First-principles data

[rev-vdW-DF2] MoO2Br2* → MoO2Br* + Br* on Mo(321) precovered with 6.3 Br/nm², 1.11 nm² cell (remark: the saddle has no imaginary mode on a rigid slab; the layer rearranges into a higher form than its reference, and a lower one may exist): dTS(Mo-Br), breaking bond = 3.53 Å, q_Bader(ads) at the TS = -1.98 e, ZPVE correction to the forward barrier height = -0.01 eV
[rev-vdW-DF2] MoBr4(a) → MoBr3(a) + Br(a) on Si-terminated t-MoSi2(112) predosed to a coverage of 7.3 H atoms/nm², 1.24 nm² cell (remark: the surface itself rearranges; the layer rearranges into a higher form than its reference, and a lower one may exist): dTS(Mo-Br), breaking bond = 3.35 Å, magnitude of the imaginary frequency at the transition state in the rigid-slab approximation = 43 cm-1, q_Bader(ads) at the TS = -1.15 e, ZPVE correction to the forward barrier height = -0.01 eV